Simulation summary

With GGA-PBEsol, we obtain for P<sub>O</sub> in Ba<sub>2</sub>TiSnO<sub>6</sub> (Fm-3m) (1 out of 24) a net spin moment of the cell of 1 μB and a largest spin moment on one atom of 0.386 μB.
With GGA-PBEsol, we obtain for neutral V<sub>Cl</sub> in KLiCu<sub>2</sub>Cl<sub>4</sub> (I222) (32-atom supercell) a net spin moment of the cell of 1 μB.
Calculations on neutral V<sub>P</sub> in InAl<sub>2</sub>NP<sub>2</sub> (Imm2) (30-atom supercell) with r²SCAN yield a net spin moment of the cell of 1 μB and a largest spin moment on one atom of 0.107 μB.
With HSE12s, we obtain for Pd substituting for B in cubic BAs (F-43m) (1 in 27) (remark: doubtful) a net spin moment of the cell of 0.250 μB and a largest spin moment on one atom of 0.043 μB.
Calculations on Ge substituting for Ga (next to 1 Ga and 3 Se) in InGa3Se2S2 (P-3m1) (1 in 18) with DFT-LDA (remark: doubtful) yield a net spin moment of the cell of 0.241 μB and a largest spin moment on one atom of 0.046 μB.
With GGA-PBEsol, we obtain for Li<sub>Ag</sub> in Co<sub>2</sub>NiAg (I4/mmm) (1 out of 9) (remark: doubtful) a net spin moment of the cell of 35.43 μB.
With TM, we obtain for vanadium replacing chromium in K<sub>2</sub>BaCr<sub>2</sub>O<sub>8</sub> (R-3m) (1 out of 4) a net spin moment of the cell of 1 μB and a largest spin moment on one atom of 0.276 μB.
With r²SCAN+rVV10, we obtain for Nb<sub>Mo</sub> in MoOCl<sub>3</sub> (P2<sub>1</sub>/c) (1 out of 8) a net spin moment of the cell of 7 μB and a largest spin moment on one atom of 0.453 μB.
Calculations on C<sub>N</sub> in SbN<sub>2</sub>F<sub>5</sub> (Immm) (1 out of 8) with HLE16 yield a net spin moment of the cell of 0.994 μB and a largest spin moment on one atom of 0.883 μB.
With r²SCAN, we obtain for neutral V<sub>O</sub> (site 1 of 3) in Sr<sub>2</sub>MnSi<sub>2</sub>O<sub>7</sub> melilite (48-atom supercell) a net spin moment of the cell of 20 μB and a largest spin moment on one atom of 4.209 μB.
With r²SCAN, we obtain for S<sub>O</sub> (5-fold site) in LaFeO<sub>3</sub> (Pnma) (1 out of 24) (remark: doubtful) a net spin moment of the cell of 26.64 μB.
With r²SCAN+rVV10, we obtain for Fe<sub>Sn</sub> in SrSnO<sub>3</sub> (Imma) (1 out of 6) a net spin moment of the cell of 4 μB and a largest spin moment on one atom of 3.425 μB.
With HSE, we obtain for Zn<sub>Tl</sub> in Tl<sub>2</sub>ReCl<sub>6</sub> (Fm-3m) (1 out of 8) (remark: not the ground state) a net spin moment of the cell of 11 μB and a largest spin moment on one atom of 2.578 μB.
With r²SCAN, we obtain for Ge<sub>Sc</sub> (site 1 of 2) in Y<sub>3</sub>ScO<sub>6</sub> (R-3) (1 out of 4) a net spin moment of the cell of 1 μB and a largest spin moment on one atom of 0.281 μB.
Calculations on Pb<sub>Au</sub> in K<sub>5</sub>AuO<sub>2</sub>Te (P4/mmm) (1 out of 4) with BLYP yield a net spin moment of the cell of 1.001 μB and a largest spin moment on one atom of 0.156 μB.
With GAM, we obtain for Si<sub>Al</sub> in Pb<sub>2</sub>AlTaO<sub>6</sub> (R-3) (1 out of 4) (remark: doubtful: the moment doesn't fit the electron count, so bands are partly filled on this k-mesh) a net spin moment of the cell of 0.777 μB and a largest spin moment on one atom of 0.157 μB.
Calculations on Cu<sub>Pb</sub> in BaPb<sub>2</sub>C<sub>2</sub>O<sub>6</sub>F<sub>2</sub> (R-3m) (1 out of 8) with r²SCAN+D3(BJ) yield a net spin moment of the cell of 1 μB and a largest spin moment on one atom of 0.664 μB.
With GGA-PBEsol, we obtain for Hg<sub>Ag</sub> (8-fold site) in Ag<sub>2</sub>CuAsO<sub>4</sub> (P1) (1 out of 10) (remark: doubtful: the moment doesn't fit the electron count, so bands are partly filled on this k-mesh) a net spin moment of the cell of 0.834 μB and a largest spin moment on one atom of 0.181 μB.
With GGA-PBEsol, we obtain for neutral V<sub>Br</sub> (4-fold site) in CsSn<sub>2</sub>Br<sub>5</sub> (Fmmm) (32-atom supercell) (remark: doubtful) a net spin moment of the cell of 0.290 μB and a largest spin moment on one atom of 0.076 μB.
Calculations on V substituting for Mo in MoCuAl4 (P4/mmm) (1 in 4) with optB88-vdW (remark: doubtful) yield a net spin moment of the cell of 0.857 μB.
With PBEsol+U+SOC, we obtain for O substituting for F (site 2 of 2) in LiVF6 (C2/m) (16.7% O) a net spin moment of the cell of 1 μB, a largest spin moment on one atom of 0.659 μB and a largest orbital moment on one atom, in size of 0.002 μB.
Calculations on Na<sub>Ti</sub> in TiO<sub>2</sub>-II (Pbcn) (1 out of 8) with PBEsol+U (remark: doubtful: the moment doesn't fit the electron count, so bands are partly filled on this k-mesh) yield a net spin moment of the cell of 1.969 μB and a largest spin moment on one atom of 0.550 μB.
With rMS-RPBEl, we obtain for Y<sub>V</sub> in ilmenite-type CuVO<sub>3</sub> (R-3) (1 out of 8) a net spin moment of the cell of 2 μB and a largest spin moment on one atom of 0.393 μB.
Calculations on Ta substituting for Ca in CaGe2O5 (P-1) (1 in 4) with GGA-PBEsol (remark: doubtful: the moment doesn't fit the electron count, so bands are partly filled on this k-mesh) yield a net spin moment of the cell of 0.852 μB and a largest spin moment on one atom of 0.109 μB.
Calculations on Gd<sub>Cd</sub> in Cu<sub>2</sub>CdSiS<sub>4</sub> (Pmn2<sub>1</sub>) (1 out of 4) with HSE (remark: doubtful) yield a net spin moment of the cell of 7.75 μB and a largest spin moment on one atom of 7.073 μB.
Calculations on Pt<sub>Co</sub> in Ru<sub>2</sub>IrCo (P-6m2) (dopant: Pt, 25%) with r²SCAN (remark: doubtful) yield a net spin moment of the cell of 4.555 μB.
Calculations on Cd<sub>V</sub> (site 1 of 2) in MnV<sub>2</sub>ZrO<sub>6</sub> (R3) (1 out of 8) with r²SCAN+rVV10 yield a net spin moment of the cell of 7 μB and a largest spin moment on one atom of 4.274 μB.
With r²SCAN, we obtain for Ga<sub>Zn</sub> (site 1 of 2) in Zn<sub>2</sub>In<sub>2</sub>S<sub>5</sub> (R3m) (1 out of 8) (remark: doubtful: the moment doesn't fit the electron count, so bands are partly filled on this k-mesh) a net spin moment of the cell of 0.555 μB and a largest spin moment on one atom of 0.092 μB.
Calculations on In<sub>Cd</sub> in CdCr<sub>2</sub>SnO<sub>6</sub> (R3) (1 out of 4) with r²SCAN yield a net spin moment of the cell of 24.93 μB and a largest spin moment on one atom of 3.021 μB.
With BEEF-vdW, we obtain for Au<sub>V</sub> in scheelite LuVO<sub>4</sub> (dopant: Au, 12.5%) (remark: doubtful: the cell's symmetry or starting geometry may have kept it from a lower structure) a net spin moment of the cell of 2 μB and a largest spin moment on one atom of 0.509 μB.
With MS-B86bl, we obtain for Sb<sub>Mg</sub> (site 1 of 2) in Mg<sub>2</sub>Cd<sub>6</sub>S<sub>3</sub>Se<sub>5</sub> (Cm) (1 out of 4) (remark: doubtful: the moment doesn't fit the electron count, so bands are partly filled on this k-mesh) a net spin moment of the cell of 0.853 μB and a largest spin moment on one atom of 0.236 μB.
Calculations on Ge<sub>Bi</sub> in Na<sub>2</sub>TaBiO<sub>6</sub> (R3) (1 out of 4) with r²SCAN yield a net spin moment of the cell of 1 μB and a largest spin moment on one atom of 0.112 μB.